First-principles data

Formula & Functional & Result \\
\hline
H3Si–OH bond insertion by AlH & CCSD(T) (PySCF, jul-cc-pV(D+d)Z) & complex binding energy 33.31 kJ mol⁻¹; ΔE‡_ins 16.25 kJ mol⁻¹; ΔE_rxn -162.88 kJ mol⁻¹ \\
In_i in the a-Ti0.50Si0.50 layer of a contact to Si (site 2, coordination 2 Ti + 7 Si, sample 10) & r²SCAN (VASP, relaxed, spin orbit: False) & segregation energy E_seg from the bulk -0.798 eV; shift in the Schottky barrier for electrons 0.0273 eV; volume increase due to the dopant 13.0 Å³ \\
substitutional In on Si site 1 (2 Ge and 2 Si neighbors) in layer 1 of the a-Ti0.50(Si,Ge)0.50/Si0.5Ge0.5 interface (sample 7) & r²SCAN (VASP, relaxed, spin orbit: False) & segregation energy E_seg from the bulk -0.558 eV; shift in the Schottky barrier for electrons 0.469 eV; volume increase due to the dopant 10.6 Å³ \\
oxygen adsorbed on Cu(111) & r²SCAN (VASP) & oxygen adsorption energy (θ = 1/4 ML) -1.73 eV; O adsorption energy (θ = 1/4 → 1/2 ML) -0.337 eV; oxygen adsorption energy for the coverage step from 1/2 to 1 ML 1.12 eV; adsorption-induced work-function shift ΔΦ at θ = 1/4 ML 0.89 eV; perpendicular O–substrate stretch at θ = 1/4 ML 477 cm⁻¹ \\
Σ11(113) Cu GB in a 4-fold simulation cell with solute O inserted into interstitial void 1 & LDA (SIESTA, unrelaxed, basis: double-ζ polarised, transmission mesh ang: 130) & RA 0.2806 fΩ m² \\
As_Si at the a-Ti0.50Si0.50/Si contact (plane 4, site 1, 4 Si neighbours, wide sample 9) & PET-MAD (a learned potential, unrelaxed) & segregation energy E_seg from the bulk 0.00209 eV \\
Pd/Os/Ru(0001) surface (one Pd layer) with adsorbed oxygen & the mean of r²SCAN and BEEF-vdW & oxygen adsorption energy (θ = 1/4 ML) -0.813 eV; O adsorption energy (θ = 1/4 → 1/2 ML) -0.127 eV; oxygen adsorption energy for the coverage step from 1/2 to 1 ML 1.17 eV; adsorption-induced work-function shift ΔΦ at θ = 1/4 ML 1.07 eV; perpendicular O–substrate stretch at θ = 1/4 ML 456 cm⁻¹; energy of interchanging the first and second layers of the O-covered surface 0.035 eV per atom \\
S_Ge defect at film site 15 of the a-Ti0.50(Si,Ge)0.50/Si0.5Ge0.5 contact (coordinated by 5 Ti and 1 Ge, wide sample 7) & r²SCAN & volume increase due to the dopant 1.54 Å³; residual ΔE after dopant removal 0.0014 eV; magnitude of the residual volume change after removing the dopant 0.14 Å³ \\
(11-22) grain boundary in ruthenium with interstitial carbon at both site 2 and site 3 & PET-MAD (a learned potential, grain ang: 18, relaxed ang: 13) & segregation energy normalized by the number of defects -0.834 eV; interfacial energy of the grain boundary -0.607 J m-2; excess volume per unit area 0.384 Å \\
substitutional Al on Si site 1 (1 Ge and 3 Si neighbors) in layer 4 of the a-Ti0.50(Si,Ge)0.50/Si0.5Ge0.5 interface (sample 3) & r²SCAN & volume increase due to the dopant -1.07 Å³; residual ΔE after dopant removal 0.0022 eV; magnitude of the residual volume change after removing the dopant 0.75 Å³ \\
H3Si-OSiF3 & MP2 (PySCF) & energy required to break the Si-O bond 6.138 eV; E_rxn with atomic fluorine -0.505 eV; energy change on reaction with one CF radical -1.224 eV \\
Mg migration along the Si¹⁺–O–Si²⁺ path at the Si(111)/SiO2 interface (model E, across 14, Si–O–Si bond angle 130°) & PET-MAD (a learned potential) & formation energy E_f relative to the atom in bulk crystalline Si -0.967 eV; energy barrier for the hop 0.817 eV \\
formation of H3Ge–BCl–Cl by insertion of BCl into H3Ge–Cl & CCSD(T) at the basis limit & complex binding energy 7.76 kJ mol⁻¹; ΔE‡_ins 39.59 kJ mol⁻¹; ΔE_rxn -262.08 kJ mol⁻¹ \\
Σ13(320) grain boundary in Mo with S in hole 1 and C in hole 2 and O in hole 3 & PET-MAD (a learned potential) & segregation energy normalized by the number of defects -2.19 eV; excess volume per unit area 0.601 Å \\
a Σ13(510) grain boundary in Mo with C in hole 1 and C in hole 2 & PET-MAD (a learned potential) & segregation energy normalized by the number of defects -1.85 eV; interfacial energy of the grain boundary -0.654 J m-2; excess volume per unit area 0.488 Å \\
Sb for Si in plane 3 (site 1, with 3 Ge and 1 Si as neighbours) at a contact of amorphous Ti0.33(Si,Ge)0.67 on Si0.5Ge0.5, sample 4 & r²SCAN (VASP, relaxed) & segregation energy E_seg from the bulk -0.591 eV; shift in the Schottky barrier for electrons -0.155 eV; volume increase due to the dopant 6.51 Å³ \\
O/Ru(1 ML)/Pt(111) (30 L O2 dosed at 400 K) & the mean of r²SCAN and BEEF-vdW & adsorption energy of the last-adsorbed oxygen atoms -2.27 eV; adsorption energy averaged over all adsorbed O atoms -2.67 eV \\
the insertion of SiCl(NH2) into H3Si-NH2 & OrbMol (a learned potential, on PBE0 structures) & complex binding energy 29.70 kJ mol⁻¹; ΔE‡_ins 38.76 kJ mol⁻¹; ΔE_rxn -130.37 kJ mol⁻¹ \\
As hopping along Sn(for Si¹⁺)-Si¹⁺-O at a Si(110)/SiO2 interface, model A (entry 29: Si-Si 2.38 Å, Si-O-Si 143°) at -1.2% strain & PET-MAD (a learned potential) & formation energy E_f relative to the atom in bulk crystalline Si 2.72 eV; ΔE of the hop 1.10 eV \\
Σ3 twist (110) grain boundary in Co, second form, with B in hole 1 and S in hole 2 & PET-OMATPES (a learned potential) & segregation energy normalized by the number of defects -1.52 eV; interfacial energy of the grain boundary -0.683 J m-2; excess volume per unit area 0.802 Å \\
second structure of the Σ13(320) grain boundary in Mo & PET-MAD (a learned potential) & interfacial energy of the grain boundary 1.95 J m-2; excess volume per unit area 0.184 Å \\
O_ads on Pt(111) covered with one monolayer of Pd (strain = +2%) & PET-MAD (a learned potential) & oxygen adsorption energy (θ = 1/4 ML) -2.41 eV; O adsorption energy (θ = 1/4 → 1/2 ML) -1.79 eV; oxygen adsorption energy for the coverage step from 1/2 to 1 ML -0.542 eV; perpendicular O–substrate stretch at θ = 1/4 ML 453 cm⁻¹ \\
Sb for Si in plane 2 (site 1, with 4 Si as neighbours) at a contact of amorphous Co0.50Si0.50 on Si, sample 4 & r²SCAN (VASP, relaxed, force limit: 0.01) & segregation energy E_seg from the bulk -0.74 eV; shift in the Schottky barrier for electrons -0.343 eV; volume increase due to the dopant 7.41 Å³ \\
Al diffusion along Si⁴⁺–O–Si⁴⁺ in a-SiO2 (model B, crossing 27, ∠Si–O–Si = 137°) & HSE06 (VASP, on relaxed structures) & ΔE of the hop 0.200 eV; energy barrier for the hop 0.564 eV \\
S hopping along Ga(for Si⁴⁺)-O-Si⁴⁺ in amorphous SiO2, model B (across 2: Si-O-Si 117°) & HSE06 & ΔE of the hop 0.445 eV; energy barrier for the hop 0.866 eV \\
C hopping along O-Si⁴⁺-O at a Si(001)/SiO2 interface, model B (around 32: Si-O-Si 157° and 152°) at +4.0% strain & PET-MAD (a learned potential) & formation energy E_f relative to the atom in bulk crystalline Si 3.88 eV; ΔE of the hop 0.509 eV \\
Ar jump via O-Si⁴⁺-O (Si(001)/SiO2 interface, model B, around site 16, ∠Si-O-Si 143°/152°, ε = +2.0%, q = +1) & PET-MAD (a learned potential) & form. energy (ref. atom in c-Si and same-charge host) -6.72 eV; energy barrier for the hop 4.41 eV \\
chemisorbed oxygen on two monolayers of Ir on V(110) at -3.7% strain & PET-MAD (a learned potential) & oxygen adsorption energy (θ = 1/4 ML) -4.82 eV; O adsorption energy (θ = 1/4 → 1/2 ML) -0.345 eV; oxygen adsorption energy for the coverage step from 1/2 to 1 ML -0.105 eV; perpendicular O–substrate stretch at θ = 1/4 ML 502 cm⁻¹ \\
Σ27(115) grain boundary in Co with substitutional Si at the tight site & r²SCAN & segregation energy normalized by the number of defects -0.273 eV; interfacial energy of the grain boundary 0.789 J m-2; excess volume per unit area 0.736 Å \\
Si migration along the Si⁰–Si²⁺–O path at the Si(001)/SiO2 interface (model A, entry 38, Si–Si = 2.34 Å, ∠Si–O–Si = 143°) & r²SCAN (CP2K, relaxed) & formation energy E_f relative to the atom in bulk crystalline Si 4.01 eV; ΔE of the hop 0.358 eV \\
Ga_Si at the a-Co0.50Si0.50/Si contact (plane 3, site 1, 4 Si neighbours, sample 3) & a tunnelling model on r²SCAN (our DFT code, unrelaxed, k points: 4) & log₁₀(ρc in Ω·cm²) -9.34 \\
P-doped Ir Σ3(112) GB (substitution at the open site, 2-fold cell) & PET-MAD (a learned potential) & segregation energy normalized by the number of defects -0.394 eV; excess volume per unit area 0.626 Å \\